First-principles data

Ga4PN2Sb (space group #115) by r2SCAN meta-GGA => theoretical density 5.571 g/cm3, average nearest-neighbour interatomic distance 2.145 angstrom, a 3.573 angstrom, unit cell dimension c 10.73 angstrom, average Ga-site bond length (first coordination sphere) 2.128 angstrom